First-principles data

ZrCu2Ga intermetallic (space group Fm-3m, No. 225) by LDA → formation enthalpy -0.35 eV atom⁻¹
Rh6ZnGaSn4 intermetallic (space group P6/mmm, No. 191) by MACE-MPA-0 (machine-learned potential) → formation enthalpy -0.34 eV atom⁻¹
Al5N2AsSb2 (space group Cm) by PET-MAD-S 1.6 (machine-learned potential) → formation enthalpy -0.51 eV atom⁻¹
hafnium vanadium carbide Hf2VC2 (space group R-3m, No. 166) by MS1 → formation enthalpy -0.58 eV atom⁻¹
RbIrS2 (space group R3m) by PBEsol → formation enthalpy -0.73 eV atom⁻¹
AsNbO4 (space group I4_1/a, No. 88) by r2SCAN → formation enthalpy -1.90 eV atom⁻¹
lanthanum nickel copper silicide LaNiCuSi (space group P6_3mc, No. 186) by PET-OMat-S (machine-learned potential) → formation enthalpy -0.52 eV atom⁻¹
Ca4PI5 (space group C2/m, No. 12) by PET-OMat-S (machine-learned potential) → formation enthalpy -1.65 eV atom⁻¹
CaAuMnSi2 (space group I-4m2) by r²SCAN+rVV10 → formation enthalpy -0.54 eV atom⁻¹
Sn2SiGe3 (space group P3m1) by HSE06 → formation enthalpy 0.09 eV atom⁻¹
Y2Ni2GeSi (space group P-6m2) by PBEsol → formation enthalpy -0.81 eV atom⁻¹
ZrAuZnSn intermetallic (space group Pmmm, No. 47) by PET-OMat-S (machine-learned potential) → formation enthalpy -0.42 eV atom⁻¹